DFT results

Pt9Sn2Ge (space group P4/mmm) by r2SCAN meta-GGA → E<sub>f</sub> -0.33 eV atom⁻¹
orthorhombic dicalcium silicide (space group Pnma, #62) by r2SCAN meta-GGA → C<sub>11</sub> 55.5 GPa, C<sub>12</sub> 23.1 GPa, C<sub>13</sub> 20.1 GPa, C<sub>22</sub> 76.8 GPa, C<sub>23</sub> 32.6 GPa, C<sub>33</sub> 75.1 GPa
rhombohedral YZr<sub>3</sub>Zn<sub>4</sub> (space group R-3m, #166) by r2SCAN meta-GGA → C<sub>11</sub> 172 GPa, C<sub>12</sub> 71.9 GPa, C<sub>13</sub> 53.2 GPa, C<sub>33</sub> 181 GPa, C<sub>44</sub> 38.4 GPa, C<sub>14</sub> -21.5 GPa
trigonal LiMnIO<sub>6</sub> (space group P312, #149) by r2SCAN meta-GGA → electric field gradient V<sub>zz</sub> at Li -0.016 ×10²¹ V/m², η of the EFG at Li 0.02, absolute value of eQV_zz/h at the lithium nucleus 0.015 MHz, highest NQR transition frequency for Li 0.008 MHz, electric field gradient V<sub>zz</sub> at Mn 0.99 ×10²¹ V/m², η of the EFG at Mn 0.02
hexagonal LiErGe (space group P-62m, #189) by r2SCAN meta-GGA → d<sub>NN</sub>(Li–Ge) 2.66 Å, d<sub>NN</sub>(Er–Ge) 2.96 Å
Mg3Rh2Ag (space group P4/mmm) by r2SCAN meta-GGA → occupation n_4d per Rh atom 8.9, rhodium 4d band centre (filled states only, Fermi level at zero) -1.90 eV, occupation n_4d per Ag atom 9.9, silver 4d band centre (filled states only, Fermi level at zero) -5.43 eV
BaB2O4 (space group Pbcn) by r2SCAN meta-GGA → absolute value of eQV_zz/h at the boron nucleus 2.47 MHz, highest NQR transition frequency for B 1.29 MHz
cubic AgSc<sub>5</sub>Te<sub>8</sub> (space group F-43m, #216) by r²SCAN+rVV10 shifted to the HSE06 gap → optical absorption coefficient for vertical transitions at a wavelength of 589 nm 1.4 per μm, ideal PCE at 0.5 μm absorber thickness (direct transitions only) 19.3 %
monoclinic Pd<sub>3</sub>Cu<sub>2</sub>Au<sub>2</sub> (space group C2/m, #12) by r2SCAN meta-GGA → volume per atom 14.7 Å³/atom
orthorhombic Rb<sub>2</sub>CuNiO<sub>4</sub> (space group Fdd2, #43) by r²SCAN+U → conduction-band density-of-states effective mass 10 m_0, effective density of states for electrons at room temperature 7.9e+20 cm^-3, energy separation to the next conduction band of the same spin 0.00 eV, valence-band hole effective mass 3.5 m_0, valence band DOS mass 5.6 m_0, N<sub>v</sub> at room temperature 3.3e+20 cm^-3
trigonal LiAgUCl<sub>6</sub> (space group P-31c, #163) by r²SCAN+U → volume per atom 25.4 Å³/atom
monoclinic La<sub>8</sub>CoNi<sub>2</sub>Ru (space group P2/m, #10) by r2SCAN meta-GGA → mean imaginary part of the interband dielectric function from 800 to 2500 nm 35
Ba2Ca7 (space group P-31m) by r2SCAN meta-GGA → E<sub>f</sub> 0.03 eV atom⁻¹
K2Co(HPO3)2·2H2O (space group C2/m) by r²SCAN+U → calculated lowest direct bandgap 3.81 eV
triclinic CsPd(SO<sub>4</sub>)<sub>2</sub> (space group P-1, #2) by r2SCAN meta-GGA → d<sub>NN</sub>(S–O) 1.44 Å, d<sub>NN</sub>(Pd–O) 1.97 Å, d<sub>NN</sub>(Cs–O) 3.16 Å
La6SiSe2S3 (space group C2/m) by r²SCAN+rVV10 → average Bader volume of La 23.1 Å^3, average Bader volume of Si 34.4 Å^3, average Bader volume of Se 32.6 Å^3, average Bader volume of S 28.9 Å^3
monoclinic Ba<sub>2</sub>Ti<sub>6</sub>O<sub>11</sub>N<sub>2</sub> (space group C2/m, #12) by r²SCAN + SOC → hole-band spin splitting 0.00 meV, coefficient α of the SOC-induced valence-band spin splitting 0.00 eV Å, energy separation of the spin-split conduction bands 0.00 meV, conduction-band spin-splitting constant α 0.00 eV Å
Hf2Pd3Cu3 (space group R32) by r2SCAN meta-GGA → electric field gradient V<sub>zz</sub> at Hf 5.47 ×10²¹ V/m², η of the EFG at Hf 0.00, absolute value of eQV_zz/h at the hafnium nucleus 446 MHz, highest NQR transition frequency for Hf 95.5 MHz, electric field gradient V<sub>zz</sub> at Pd 5.08 ×10²¹ V/m², η of the EFG at Pd 0.50
tetragonal Sr<sub>4</sub>Pd<sub>3</sub>Bi<sub>8</sub> (space group P-4m2, #115) by r²SCAN+rVV10 → ħω_p (intraband, unscreened) 4.60 eV, minimum unscreened plasma energy over polarizations 1.30 eV, first (lowest) plasmon energy 12.64 eV, plasmonic FOM (−Re ε/Im ε) at 633 nm 1.1, total solar absorptance of an opaque surface 34 %, daylight transmittance of a 10 nm film 53 %
tetragonal La<sub>2</sub>Cu<sub>3</sub>AuGa<sub>4</sub> (space group P-4m2, #115) by r2SCAN meta-GGA → partial DOS of La 5d states at E<sub>F</sub> per eV and La atom 1.10, partial DOS of La 4f states at E<sub>F</sub> per eV and La atom 0.093, partial DOS of Cu 3d states at E<sub>F</sub> per eV and Cu atom 0.16, partial DOS of Au 5d states at E<sub>F</sub> per eV and Au atom 0.15, partial DOS of Ga 4s states at E<sub>F</sub> per eV and Ga atom 0.043, partial DOS of Ga 4p states at E<sub>F</sub> per eV and Ga atom 0.60
CuAlGeTe4 (space group I-4) by r²SCAN+rVV10 → absolute value of eQV_zz/h at the aluminum nucleus 0.841 MHz, highest NQR transition frequency for Al 0.252 MHz, electric field gradient V<sub>zz</sub> at Ge 0.064 ×10²¹ V/m², η of the EFG at Ge 0.00, absolute value of eQV_zz/h at the germanium nucleus 0.302 MHz, highest NQR transition frequency for Ge 0.050 MHz
orthorhombic LiCe<sub>2</sub>ScS<sub>5</sub> (space group Cmc2<sub>1</sub>, #36) by r2SCAN meta-GGA → N<sub>v</sub> at room temperature 6.2e+20 cm^-3, splitting between the top valence band and the next same-spin band 0.00 eV, absolute energy difference between the majority- and minority-spin VBMs 0.99 eV
Co2RuInC (space group P4/mmm) by r2SCAN meta-GGA → average QTAIM charge of Co 0.30 e, average QTAIM charge of Ru -0.06 e, average QTAIM charge of In 0.59 e, average QTAIM charge of C -1.14 e
monoclinic Li<sub>5</sub>AlS<sub>4</sub> (space group P2<sub>1</sub>/m, #11) by r2SCAN meta-GGA → C<sub>11</sub> 67.5 GPa, C<sub>12</sub> 14.6 GPa, C<sub>13</sub> 14.1 GPa, C<sub>22</sub> 74.5 GPa, C<sub>23</sub> 32.3 GPa, C<sub>33</sub> 69.3 GPa
tetragonal CrNi<sub>12</sub>Ge<sub>3</sub> (space group P4/mmm, #123) by r2SCAN meta-GGA → saturation magnetization 0.12 T, electron spin polarisation at ε<sub>F</sub> 40 %
monoclinic VCu<sub>2</sub>Au<sub>8</sub> (space group C2/m, #12) by r2SCAN meta-GGA → volume per atom 16.4 Å³/atom
Ba3YbTa2O9 (space group P-3m1) by r2SCAN meta-GGA → optical absorption per unit volume of a small spherical particle in water between 400 and 700 nm 2.8 μm²/μm³, optical absorption per unit volume of a small spherical particle in water between 700 and 1350 nm 5.3 μm²/μm³
tetragonal Ca<sub>2</sub>Cu<sub>4</sub>GaSi<sub>3</sub> (space group P-4m2, #115) by r2SCAN meta-GGA → imaginary part of the dielectric constant due to interband transitions at 3 eV 7.8, imaginary part of the dielectric constant due to interband transitions at 5 eV 7.8
monoclinic Hf<sub>4</sub>Nb<sub>2</sub>Al<sub>3</sub>C<sub>3</sub> (space group C2/c, #15) by r2SCAN meta-GGA → DOS at E<sub>F</sub> with SOC 0.32 per eV per atom, spin-orbit-corrected cohesive energy E<sub>coh</sub> 6.60 eV atom⁻¹
triclinic Sr<sub>5</sub>Mo<sub>2</sub>N<sub>7</sub> (space group P-1, #2) by r2SCAN meta-GGA → bulk-to-shear modulus ratio 2.06, longitudinal sound velocity v<sub>L</sub> 4.93 km/s, S-wave velocity V<sub>S</sub> 2.68 km/s, mean sound velocity v<sub>m</sub> 2.99 km/s, Debye temperature (Θ<sub>D</sub>) 340 K, minimum lattice thermal conductivity 0.84 W m⁻¹ K⁻¹
monoclinic BaLaAgS<sub>3</sub> (space group C2/m, #12) by r²SCAN+rVV10 → VBM-referenced center of mass of the occupied La 4f partial DOS -1.52 eV, occupation n_3p per S atom 5.0, VBM-referenced center of mass of the occupied S 3p partial DOS -2.05 eV
tetragonal Ti<sub>5</sub>CoSb<sub>2</sub> (space group I4/mcm, #140) by r2SCAN meta-GGA → d ln M/d ln V 3.58, B 117 GPa